First-principles data

r2SCAN+rVV10 gives a freestanding (110)-oriented film of TiO2 in the α-PbO2 structure (Pbcn, 4 cation layers thick) (top and bottom surfaces each with 2 H2O added per 35 Å², Miller indices of the 4.5 × 5.5 × 4.9 Å cell) (remark: not checked against measurements) an effective coordination number in cation layer 1 from the surface, averaged over both faces of 5.4 and an effective coordination number in cation layer 2 from the surface, averaged over both faces of 5.6.
PBEsol ΔSCF on r2SCAN+rVV10 geometries predicts that a surface Ru atom (bonded to 9 Ru, and to O of the adsorbate; level with the adsorbate-free surface's top heavy atom; one of 3 alike) beside intact adsorbed Ru(acac)3 on bare Ru(0001) (coverage 0.63 per nm²) (remark: its lab check passed, but had no case like this; partly dissociated, with a bond stretched by over 18%) has a binding energy of the Ru 3d5/2 photoemission line (zero at the Fermi level, calibrated using one measured line) of 279.93 eV and a XPS chemical shift of Ru 3d5/2 from the substrate component of -0.07 eV.
r2SCAN+rVV10 on rev-vdW-DF2 geometries gives an ordered monolayer of the amine C6H7N (R-NH2 → RNH2*, R = phenyl) on pristine (111) facet of Au (remark: not checked against measurements; without the herringbone reconstruction; a small difference, which magnifies errors; at one density or more, not every molecule is bonded to the surface) a reaction energy per additional molecule as coverage goes from 3.43 to 3.92 nm⁻² (negative if favourable) of -1.5 eV.
HSE06 (relaxed in HSE06) gives the Cl dopant at the O site of amorphous In-Ga-O with cation ratio In:Ga = 1:2 (at an O site with original bond lengths of 1.94 and 1.97 Å (Ga–O) and 2.19 Å (In–O)) (remark: a learned potential made the glass; not checked against measurements; one site in one model) a reaction energy Er for occupying the vacant O site from ½Cl2 (charge state going from +2 to +1, electron chemical potential at the CBM, negative if downhill) of -1.25 eV.
LAK ΔSCF on r2SCAN geometries predicts that an O atom (neighbours Ga at 1.92 Å (which has 4 O), Ga at 1.99 Å (5 O), In at 2.29 Å (5 O), In at 2.49 Å (5 O); 2.53 Å from the defect) at an O vacancy (charge +2; the missing O was bonded to 2 In and 2 Ga; nearest metals Ga at 2.1 Å, In at 2.3 Å, Ga at 2.4 Å, In at 2.7 Å and Ga at 3.3 Å) in amorphous In-Ga-Zn-O (In:Ga:Zn = 2:3:1) (remark: not checked against measurements; a learned potential made the glass; without the cell's charged background, about 0.2 eV higher per unit of positive charge) has a core-electron binding energy shift ΔCEBE of O 1s from the O mean in the defect-free film of 0.75 eV.
harmonic transition-state theory on rev-vdW-DF2 predicts that surface reaction SiH3CH3* → CH3* + SiH3* over Si-terminated tetragonal MoSi2(112) pre-covered by 19.4 Mo atoms per square nanometre (slab area 1.24 × 10⁻¹⁴ cm² per cell) (remark: this method missed its lab check on clean surfaces' barriers; the surface itself rearranges; the layer rearranges into a lower form than its reference; an adsorbed state may be short-lived) has a base-10 logarithm of the per-site reverse rate constant in s⁻¹ at 300 °C and unit coverages of -2.4.
harmonic transition-state theory on optB88-vdW//rev-vdW-DF2 gives the surface reaction CCHCHCHC(a) → CHCHC(a) + CHC(a) on (Sc,Si)-terminated ScSi(010) in the c < a < b axis convention (remark: the same calculation in rev-vdW-DF2 missed its lab check on barriers; a much lower path may exist) a log₁₀ of the forward rate constant kf (s⁻¹) at 200 °C of -3.6, a log₁₀ of the forward rate constant kf (s⁻¹) at 300 °C of -0.6, a log₁₀ of the forward rate constant kf (s⁻¹) at 400 °C of 1.5 and a base-10 logarithm of the per-site reverse rate constant in s⁻¹ at 300 °C and unit coverages of 1.5.
PBEsol ΔSCF on r2SCAN geometries predicts that the S_P–C_P pair in indium phosphide (InP) (charge 0, atom: S with 4 In at 2.63 to 2.75 Å, part of the defect) (remark: such values missed their lab check, which had only other elements; one k-point can split like atoms by about 0.3 eV) has a S 2p core-level shift with respect to S_P in the +1 charge state of -0.31 eV.
DFT (r2SCAN) predicts that the 13 non-hydroxyl O atoms (those within 4 Å of the defect) at interstitial H (charge -1; as a hydroxyl; nearest metals Zn at 2.5 Å, Ga at 2.7 Å, Zn at 2.7 Å, In at 2.9 Å and In at 2.9 Å) in amorphous In-Ga-Zn-O (In:Ga:Zn = 2:1:3) (remark: not checked against measurements; a learned potential made the glass; it may ionize in a larger cell; metals trap two of the electrons, and in HSE06 such forms are almost never as stable as charge +1; includes a lasting rearrangement of the glass; without the cell's charged background, about 0.2 eV higher per unit of positive charge) has an average initial-state O 1s BE shift vs. the same atoms in the defect-free cell of -0.16 eV.
DD-RSH-CAM predicts that Mo_i in ordered Mg0.5Zn0.5O (Pmc21) (atomically ordered alloy) (remark: the guest may have taken a host atom's site; this charge state isn't settled) has a distance between Mo and its nearest neighbor O in the +4 charge state of 1.80 Å.
DFT (r2SCAN) gives H at an interstitial site in amorphous In-Sn-Zn oxide (In:Sn:Zn = 1:1:1 at. ratio) (site average, O bonded to 2×Sn + 1×Zn) (remark: a learned potential made the glass; not checked against measurements) a site energy relative to the O-site mean in charge state +1 of -0.10 eV.
PBEsol ΔSCF on r2SCAN+rVV10 geometries gives a surface Hf atom (bonded to 3 O and 4 F, and to S of the adsorbate; 2.1 Å below the adsorbate-free surface's top heavy atom) beside intact adsorbed MeSH on monoclinic HfO2(-111) fluorinated to 18.3 F atoms/nm² (surface coverage 0.76 nm⁻²) (remark: its lab check passed, but had no case like this; the surface is metastable, as it has a lower form; a bond of the surface opens; less sure for a transition metal in a compound) a XPS chemical shift of Hf 4f7/2 from the substrate component of 0.84 eV.
optB86b-vdW on r2SCAN geometries gives niobium diffusion via vacancies in AlSc (Pm-3m) (on the Al sublattice, in a pair with one Al vacancy) (remark: not checked against measurements; the whole cell distorts, so it may depend on the cell's size; an upper bound; activation energies built on it missed their lab check) an Em (3D) of 2.64 eV and an energy of the highest solute–vacancy exchange transition state above the lowest-energy solute–vacancy pair of 2.12 eV.
harmonic transition-state theory on rev-vdW-DF2 gives the elementary step SiCl4* → SiCl3* + Cl* on the Si termination of tetragonal WSi2(112) at 7.2 nm⁻² N precoverage (slab area 1.24 × 10⁻¹⁴ cm² per cell) (remark: this method missed its lab check on clean surfaces' barriers; the surface itself rearranges; the barrier may be too high, as the path starts above the reactants' lowest state; the saddle has no imaginary mode on a rigid slab; the layer rearranges into a higher form than its reference, and a lower one may exist) a log₁₀ of the forward rate constant kf (s⁻¹) at 200 °C of -1.8, a log₁₀ of the forward rate constant kf (s⁻¹) at 300 °C of 0.7, a log₁₀ of the forward rate constant kf (s⁻¹) at 400 °C of 2.4 and a base-10 logarithm of the per-site reverse rate constant in s⁻¹ at 300 °C and unit coverages of -10.0.
harmonic transition-state theory on r2SCAN+rVV10//rev-vdW-DF2 gives O2* → 2 O* on acac-precovered Rh(211) (1.7 acac/nm²) (1.78 nm² cell, acac: acetylacetonate) (remark: the same calculation in rev-vdW-DF2 missed its lab check on clean surfaces' barriers; an adsorbed state may be short-lived; the slab's lower magnetic state isn't used) a log₁₀ of the forward rate constant kf (s⁻¹) at 200 °C of 10.2, a log₁₀ of the forward rate constant kf (s⁻¹) at 300 °C of 10.7 and a log₁₀ of the forward rate constant kf (s⁻¹) at 400 °C of 11.1.
r2SCAN on r2SCAN+rVV10 geometries gives intact adsorbed SiH2(NHtBu)2 on distorted, bare (100) slab of cubic TaN (surface coverage 0.65 nm⁻²) (remark: the thin slab distorts; the surface is metastable, as it has a lower form) a work function (WF) of the surface with the adsorbed species of 2.42 eV.